| compound | space group | case | functional | result |
|---|---|---|---|---|
| AlBN2 | No. 38 | P = 2 GPa | rev-vdW-DF2 | maximum first-shell N–neighbour separation r_max 1.703 Å; relative volume variation -4.435 % |
| GaB2N3 | No. 44 | (001) plane strained biaxially by -1.6% | PBEsol | maximum first-shell N–neighbour separation r_max 1.618 Å; out-of-plane strain normal to (001) 1.062 % |
| TaNb2N3 | P21/m | +2% uniaxial strain along [001] | r2SCAN | maximum first-shell N–neighbour separation r_max 2.318 Å; avg. transverse strain ε_T -0.952 % |
| Sc5In2N7 | No. 12 | (001) plane strained biaxially by -0.75% | r2SCAN | maximum first-shell N–neighbour separation r_max 2.331 Å; out-of-plane strain normal to (001) 0.411 % |
| Ge2HfN4 | No. 9 | (100) plane strained biaxially by +1% | PBEsol | maximum first-shell N–neighbour separation r_max 2.076 Å; out-of-plane strain normal to (100) -0.604 % |
| YSc2N3 | No. 12 | (100) plane strained biaxially by +2% | r2SCAN | maximum first-shell N–neighbour separation r_max 2.432 Å; out-of-plane strain normal to (100) -0.896 % |
| GeSi5N8 | Pm | +1.5% biaxial strain in the (001) plane | PBEsol | maximum first-shell N–neighbour separation r_max 1.844 Å; out-of-plane strain normal to (001) -1.126 % |
| WMoN2 | Pmm2 | -2% biaxial strain in the (100) plane | PBE | maximum first-shell N–neighbour separation r_max 2.189 Å; out-of-plane strain normal to (100) 1.489 % |
| ordered Sc0.5In0.125Al0.25Ga0.125N | No. 10 | -1% [010] uniaxial strain | PBEsol | maximum first-shell N–neighbour separation r_max 2.311 Å; avg. transverse strain ε_T 0.212 % |
| GaAl2B2N5 | No. 8 | +2% [001] uniaxial strain | PBEsol | maximum first-shell N–neighbour separation r_max 1.924 Å; avg. transverse strain ε_T -0.574 % |
| Al3PN2 | No. 36 | - | PBE | maximum first-shell N–neighbour separation r_max 1.951 Å |
| Sc5In2GaN8 | Cm | +1.5% uniaxial strain along [100] | PBEsol | maximum first-shell N–neighbour separation r_max 2.351 Å; avg. transverse strain ε_T -0.292 % |